Computed values

CsK$_{2}$OI (P6$_{3}$/mmc)
functional: r2SCAN+rVV10
formation energy: -1.4 eV/atom